HSE06 run on MgYZn4 in P6/mmm finished: density of states N(E) averaged over approximately E_F ± 0.4 eV = 0.406 states/eV per atom
r²SCAN run on NbWS₄ in R3m, No. 160, Se substitutional on S (site 3 of 8), 1/24 substitution finished: density of states N(E) averaged over approximately E_F ± 0.4 eV = 0.353 states/eV per atom
PBEsol run on NbV3O8 in Cm, Fe substituting for V (site 2 of 3), 11.1% Fe finished: density of states N(E) averaged over approximately E_F ± 0.4 eV = 0.462 states/eV per atom, electron spin polarization in an energy window around E_F = 52.09 %, net spin magnetization integrated over the cell = 13.17 Bohr magnetons, largest single-site spin moment (m_max) = 3.283 Bohr magnetons
AM05 run on MnFeGe in P-62m, No. 189, neutral Mn vacancy, 27-site supercell finished: density of states N(E) averaged over approximately E_F ± 0.4 eV = 0.880 states/eV per atom, electron spin polarization in an energy window around E_F = -19.86 %, net spin magnetization integrated over the cell = 37.84 Bohr magnetons, largest single-site spin moment (m_max) = 2.948 Bohr magnetons